First-principles data

| Crystal | Space group | System | Method | Remark | Result |
|---|---|---|---|---|---|
| beta-Si₃N₄ | - | pair made of P on the Si site and a missing N atom (P_Si–v_N), charge state -1, total spin 1/2, N site with CN = 3 (avg. N–Si 1.74 Å), point group ≈ C1 | r2SCAN on HSE06 geometries | this charge is never the stable one | total nitrogen spin population 0.29 electrons; total phosphorus spin population 0.22 electrons; total silicon spin population 0.49 electrons |
| α-quartz SiO₂ | - | interstitial N (Nᵢ), defect charge -2, electron spin 1/2, point symmetry ~C1 | HSE06 | this charge is never the stable one | total nitrogen spin population 0.72 electrons; total oxygen spin population 0.29 electrons; total silicon spin population 0.00 electrons |
| diamond cubic Si | Fd3̄m, no. 227 | pair made of a N substitutional and a Sn substitutional (N_Si–Sn_Si), 0 charge state, S = 1/2, near-C3v symmetry | r2SCAN on HSE06 geometries | - | total nitrogen spin population 0.12 electrons; total silicon spin population 0.54 electrons; total tin spin population 0.34 electrons |
| monoclinic ZrO₂ | P2₁/c, no. 14 | interstitial N (Nᵢ), defect charge -2, electron spin 1/2, point symmetry ~C1 | HSE06 | this charge is never the stable one | total nitrogen spin population 0.75 electrons; total oxygen spin population 0.27 electrons; total zirconium spin population -0.02 electrons |
| wurtzite ZnO | P6₃mc, no. 186 | pair made of N on the O site and N on the O site (N_O–N_O), net charge -1, electron spin 1/2, roughly Cs local symmetry | r2SCAN on HSE06 geometries | - | total nitrogen spin population 0.72 electrons; total oxygen spin population 0.11 electrons; total zinc spin population 0.17 electrons |
| sinoite (Si₂N₂O) | - | missing N atom (v_N), defect charge +2, electron spin 1/2, point symmetry ~C1 | HSE06 | this charge is never the stable one | total nitrogen spin population 0.24 electrons; total oxygen spin population 0.09 electrons; total silicon spin population 0.67 electrons |